{"compound": "HF-assisted hydrolysis of the Si–F bond in Si(OSiH₃)(OH)₂–F (a cluster model of fluorinated SiO₂) in aqueous solution", "system": "3 additional explicit water molecules, 1 M etchant, associative pathway, not the lowest path found", "method": "PBE0-D3(BJ)/SMD//B3LYP-D4", "remark": "this method missed its lab check", "Gibbs free energy barrier at 25 °C (largest rise from the reactants or any preceding minimum) [kJ mol⁻¹]": 80.5}
{"compound": "Ge-Si bond breaking by HF(aq) plus H₃O⁺(aq) in SiGe modeled as a GeH₂(SiH₃)-SiH₃ cluster", "system": "adduct-free direct pathway, 1 M etchant as a preformed complex, 3 added explicit waters", "method": "PBE0-D3(BJ)/SMD//B3LYP-D4", "remark": "this method missed its lab check; ωB97M-V's barriers for Ge and SiGe are far above those from measured etch rates", "Gibbs free energy barrier at 25 °C (largest rise from the reactants or any preceding minimum) [kJ mol⁻¹]": 242.6, "decadic logarithm of the Eyring–Polanyi rate per bond in s⁻¹ at 25 °C with the pre-formed etchant complex at 1 mol dm⁻³": -29.7}
{"compound": "aqueous cleavage of the Si-C bond of Si(OH)3-CH2Cl (a cluster model of a low-k film, as made or after a plasma) by water", "system": "microsolvated by 3 additional waters, in pure water, associative channel, not the lowest located", "method": "DLPNO-CCSD(T)/CBS//B3LYP-D4 plus ωB97M-V/SMD solvation", "remark": "this method missed its lab check", "Gibbs free energy barrier at 25 °C (largest rise from the reactants or any preceding minimum) [kJ mol⁻¹]": 182.3}
{"compound": "Y-O bond-breaking step in the wet etch of Y(OH)₂(H₂O)-OSi(OH)₃ (cluster model of Y silicate) by aqueous H₂O₂ (O-O bond retained)", "system": "3 additional explicit water molecules, 1 M etchant, alternative to the lowest pathway found, incoming group binds to the metal first", "method": "ωB97M-V/C-PCM//B3LYP-D4", "remark": "this method missed its lab check; the metal has fewer neighbors than in many solids, so may react far more easily than its film; the metal may hold too few waters; ωB97M-V's barriers on metals are below measured ones; forms with a further bridge, which can be much lower, were left out", "Gibbs free energy barrier at 25 °C (largest rise from the reactants or any preceding minimum) [kJ mol⁻¹]": 61.5}
{"compound": "aqueous-phase reaction of F⁻ with GeH(SiH₃)₂-H (SiGe cluster model) that breaks the Ge-H bond", "system": "explicit solvation by 3 further H2O, 1 mol dm⁻³ etchant, direct mechanism involving no adduct, as an alternative to the lowest route found", "method": "ωB97M-V/C-PCM//B3LYP-D4", "remark": "this method missed its lab check; ωB97M-V's barriers for Ge and SiGe are far above those from measured etch rates", "Gibbs free energy barrier at 25 °C (largest rise from the reactants or any preceding minimum) [kJ mol⁻¹]": 183.9}
{"compound": "the aqueous oxidation of the Si-Ge bond of Si(OH)3-GeH3 (a cluster model of SiGe) by HO2⁻", "system": "3 further explicit waters, etchant at 1 mol/L, multistep oxidation", "method": "ωB97M-V/C-PCM//B3LYP-D4", "remark": "this method missed its lab check; ωB97M-V's barriers for Ge and SiGe are far above those from measured etch rates", "Gibbs free energy barrier at 25 °C (largest rise from the reactants or any preceding minimum) [kJ mol⁻¹]": 39.3, "log10(k_Eyring/s⁻¹) per bond at 25 °C with 1 mol/L etchant": 5.9}
{"compound": "Ga–O scission by HF(aq) in a cluster model of In, Ga, Zn or Sn oxide such as IGZO or ITO (Ga(OH)₂(H₂O)–OZn(OH)(H₂O)₂)", "system": "extra explicit waters: 3, etchant: 1 M, path: new group binds to the metal first", "method": "LC-ωPBE-D3(BJ)/SMD//B3LYP-D4", "remark": "this method missed its lab check; the metal has fewer neighbors than in many solids, so may react far more easily than its film; the metal may hold too few waters; ωB97M-V's barriers on metals are below measured ones; forms with a further bridge, which can be much lower, were left out", "Gibbs free energy barrier at 25 °C (largest rise from the reactants or any preceding minimum) [kJ mol⁻¹]": 28.8, "log10(k_Eyring/s⁻¹) per bond at 25 °C with 1 mol/L etchant": 7.8}
{"compound": "aqueous-phase Si–O bond scission in the SiO₂ cluster model Si(OSiH₃)₃-OH by CH3COOH", "system": "1 M etchant, 3 more waters treated explicitly, associative channel", "method": "ωB97M-V/SMD//B3LYP-D4", "remark": "this method missed its lab check", "Gibbs free energy barrier at 25 °C (largest rise from the reactants or any preceding minimum) [kJ mol⁻¹]": 64.5, "log10(k_Eyring/s⁻¹) per bond at 25 °C with 1 mol/L etchant": 1.5, "Eyring log(k2/M⁻¹ s⁻¹) per bond at 25 °C and infinite dilution": 1.5}